Calculated properties

[r²SCAN+rVV10] F7K3Si (space group P4/mbm, #127): atomic volume = 14.2 Å³ per atom
[PBEsol] Bi3Sc4Se (space group Cmmm, #65): atomic volume = 24.6 Å³ per atom
[r²SCAN+rVV10] CdClSbSe2 (space group Pnma, #62): atomic volume = 25.5 Å³ per atom
[r²SCAN+rVV10] AsNiV (space group Pnma, #62): atomic volume = 13.1 Å³ per atom
[r2SCAN] Li4Nb2O5 (space group Cmmm, #65): atomic volume = 9.9 Å³ per atom
[r²SCAN+rVV10] Cu2GeSTe2 (space group Imm2, #44): atomic volume = 23.4 Å³ per atom
[r2SCAN] AlCuSeTe (space group Cc, #9): atomic volume = 24.4 Å³ per atom
[r²SCAN+U] Cr4FeLiO8 (space group F-43m, #216): atomic volume = 10.2 Å³ per atom